Calculated properties

Ta in an interstitial position (Ta_i) in 4H-silicon carbide (4H polytype, charge +2, spin 1/2, about Cs symmetry, nucleus: C with 4 Si at 1.77 to 1.90 Å, 4.09 Å from the atom with the most spin, mean of 2 alike) was studied in HSE06, where its ¹³C Fermi contact term a equals 10.7 MHz, its ¹³C anisotropic hyperfine parameter b (A∥ = a + 2b) equals 1.37 MHz, its integrated spin magnetization in the atom's Voronoi volume equals 0.010 electrons, its site-projected net spin of s character (PAW sphere) equals 0.002 electrons and its PAW-sphere p spin population of the atom equals 0.006 electrons.
The C-Ga pair (C_Al–Ga_Al) in alpha-alumina (charge +3, spin 1, about C1 symmetry, nucleus: C with 3 O at 1.29 to 1.30 Å, part of the defect, 2.85 Å from the atom with the most spin) was studied in HSE06, where its ¹³C Fermi contact term a equals -0.07 MHz, its ¹³C anisotropic hyperfine parameter b (A∥ = a + 2b) equals 0.54 MHz, its integrated spin magnetization in the atom's Voronoi volume equals 0.001 electrons and its PAW-sphere p spin population of the atom equals 0.001 electrons.
Vanadium (V, which isn't a vacancy) on C's site in C (Fd-3m) (charge 0, spin 1/2, about D2d symmetry, nucleus: C with 4 C at 1.53 to 1.55 Å, 4.37 Å from the atom with the most spin, mean of 8 alike) was studied in r²SCAN on HSE06 geometries (remark: in a test radical the isotropic part was over 25% off the all-electron value), where its ¹³C Fermi contact term a equals 1.05 MHz and its ¹³C anisotropic hyperfine parameter b (A∥ = a + 2b) equals 0.23 MHz.
The C-O pair (C_N–O_N) in disilicon dinitride oxide (Cmc21, #36) (charge +1, spin 1/2, about C1 symmetry, nucleus: C with 3 Si at 1.79 to 1.82 Å, part of the defect and with the most spin) was studied in DD-PBE0 on HSE06 geometries, where its ¹³C Fermi contact term a equals 64.0 MHz, its ¹³C anisotropic hyperfine parameter b (A∥ = a + 2b) equals 67.9 MHz and its integrated spin magnetization in the atom's Voronoi volume equals 0.806 electrons.
Within DD-PBE0 on HSE06 geometries, C on Ge's site next to a vacancy of Ge in diamond-cubic Ge (Fd-3m) (at the measured lattice, charge -2, spin 1, about Cs symmetry, nucleus: C with 3 Ge at 1.99 to 2.00 Å, part of the defect and with the most spin) is found to have a ¹³C Fermi contact term a of 29.4 MHz, a ¹³C anisotropic hyperfine parameter b (A∥ = a + 2b) of 19.6 MHz and an integrated spin magnetization in the atom's Voronoi volume of 0.450 electrons.
Within r²SCAN on HSE06 geometries, the C-Hf pair (C_N–Hf_Al) in wurtzite aluminum nitride (P63mc, #186) (charge +1, spin 1/2, about C3v symmetry, nucleus: C with 3 Al at 1.97 Å and 1 Hf at 2.09 Å, part of the defect and with the most spin) (remark: in a test radical the isotropic part was over 25% off the all-electron value) is found to have a ¹³C Fermi contact term a of 98.9 MHz and a ¹³C anisotropic hyperfine parameter b (A∥ = a + 2b) of 59.2 MHz.